First-principles data

GeAsSe (Pnna, no. 52) / r²SCAN+rVV10 / E_exf: 17.9 meV/Å² / exfoliation energy per atom: 77 meV per atom / IE (monolayer): 5.94 eV / 1L electron affinity: 3.69 eV
TiS2 (R-3m) / r²SCAN+rVV10 / E_exf: 13.1 meV/Å² / exfoliation energy per atom: 44 meV per atom / E_exf (lower-energy stacking): 21.1 meV/Å² / IE (monolayer): 6.08 eV
C12H14O4Zn (Cc) / r²SCAN+rVV10 / E_exf: 13.4 meV/Å² / exfoliation energy per atom: 11 meV per atom / IE (monolayer): 6.33 eV / 1L electron affinity: 1.17 eV / monolayer thickness t (top to bottom atomic plane): 10.91 Å
SrCaN (P2₁/m, no. 11) / r²SCAN+rVV10 / E_exf: 65.9 meV/Å² / exfoliation energy per atom: 260 meV per atom / E_exf (lower-energy stacking): 66.8 meV/Å² / monolayer density of states at the Fermi level: 0.42 per eV per atom / single-layer work function Φ: 3.60 eV
GeP (P3̄m1, no. 164) / r²SCAN+rVV10 / E_exf: 30.0 meV/Å² / exfoliation energy per atom: 92 meV per atom / E_exf (unrelaxed layer): 38.1 meV/Å² / IE (monolayer): 5.55 eV
LaBi₃O₄Br₄ (Amm2, no. 38) / r²SCAN+rVV10 / E_exf: 20.6 meV/Å² / exfoliation energy per atom: 54 meV per atom / electrostatic potential step across the monolayer: 0.34 eV
TaSeBr (C2/m, no. 12) / r²SCAN+rVV10 / E_exf: 18.5 meV/Å² / exfoliation energy per atom: 65 meV per atom / IE (monolayer): 5.30 eV
Sr₂Bi₂S₅ (P3̄m1, no. 164) / r²SCAN+rVV10 / E_exf: 17.0 meV/Å² / exfoliation energy per atom: 28 meV per atom / IE (monolayer): 6.91 eV
Ba2Au (P-3m1) / r²SCAN+rVV10 / E_exf: 28.5 meV/Å² / exfoliation energy per atom: 183 meV per atom / monolayer density of states at the Fermi level: 0.52 per eV per atom / single-layer work function Φ: 2.65 eV / monolayer thickness t (top to bottom atomic plane): 3.41 Å
Ba₃Cu (Cmcm, no. 63) / r²SCAN+rVV10 / E_exf: 44.2 meV/Å² / exfoliation energy per atom: 281 meV per atom / monolayer density of states at the Fermi level: 1.19 per eV per atom / single-layer work function Φ: 2.56 eV / monolayer thickness t (top to bottom atomic plane): 4.27 Å
PdAu₂Te₆ (P3̄1m, no. 162) / r²SCAN+rVV10 / E_exf: 53.1 meV/Å² / exfoliation energy per atom: 262 meV per atom / monolayer density of states at the Fermi level: 0.58 per eV per atom / single-layer work function Φ: 4.76 eV / monolayer thickness t (top to bottom atomic plane): 3.04 Å
La2CdCl8 (C2/m) / r²SCAN+rVV10 / E_exf: 11.9 meV/Å² / exfoliation energy per atom: 53 meV per atom / IE (monolayer): 7.99 eV / 1L electron affinity: 3.65 eV
SbSeI (P2₁/m, no. 11) / r²SCAN+rVV10 / E_exf: 12.9 meV/Å² / exfoliation energy per atom: 65 meV per atom / E_exf (lower-energy stacking): 13.6 meV/Å²
TeS₂ (P3̄m1, no. 164) / r²SCAN+rVV10 / E_exf: 18.2 meV/Å² / exfoliation energy per atom: 76 meV per atom / IE (monolayer): 6.21 eV
YbSnBr₄ (P2/m, no. 10) / r²SCAN+rVV10 / E_exf: 11.2 meV/Å² / exfoliation energy per atom: 59 meV per atom / IE (monolayer): 3.77 eV / 1L electron affinity: 3.40 eV
NiP₂Se₆ (C2, no. 5) / r²SCAN+rVV10 / E_exf: 17.8 meV/Å² / exfoliation energy per atom: 63 meV per atom / IE (monolayer): 5.84 eV / 1L electron affinity: 5.30 eV